DFT results

At the HSE06 level, the C$_{O}$–Fe$_{Ga}$ complex in β-Ga$_{2}$O$_{3}$ (charge +1, spin 2, on the Ga site with 6 O at a mean 2.00 Å and the O site with 3 Ga at a mean 1.87 Å, about Cs symmetry, nucleus: Fe with 5 O at 1.93 to 2.10 Å and 1 C at 2.09 Å, part of the defect and with the most spin) (remark: transition-metal guests' couplings missed their lab check; may be spin-contaminated; the orbital term is left out, and may be large) shows a principal ⁵⁷Fe hyperfine value (smallest in size) of -25.1 MHz, a principal ⁵⁷Fe hyperfine value (middle in size) of -25.4 MHz, a principal ⁵⁷Fe hyperfine value (largest in size) of -32.8 MHz and a core-polarization part of the isotropic ⁵⁷Fe hyperfine coupling of -35.0 MHz.